Computed values

Y3Te2S2 [No. 12] | r2SCAN+rVV10 | DOS(EF) 0.26 per eV per atom
Ti3Co2In3 [No. 189] | r2SCAN | DOS(EF) 0.50 per eV per atom
La2Cu2AsO2S [No. 99] | r2SCAN | DOS(EF) 0.20 per eV per atom
Sc3TiCo4 [No. 123] | r2SCAN | DOS(EF) 0.36 per eV per atom
ZrPd2In2 [No. 59] | r2SCAN | DOS(EF) 0.41 per eV per atom
EuCu2Sn2 [No. 12] | r2SCAN | DOS(EF) 0.60 per eV per atom
Ti2WZn [No. 123] | r2SCAN | DOS(EF) 0.97 per eV per atom
Y5CTe5 [No. 12] | r2SCAN+rVV10 | DOS(EF) 0.26 per eV per atom
SrAu4Si2 [No. 65] | r2SCAN | DOS(EF) 0.37 per eV per atom
Ti2Nb4Ge3C3 [No. 15] | r2SCAN | DOS(EF) 0.49 per eV per atom
CuInCr4S8 [R3m] | r2SCAN | DOS(EF) 0.31 per eV per atom
YScZn2 [P4/mmm] | r2SCAN | DOS(EF) 0.90 per eV per atom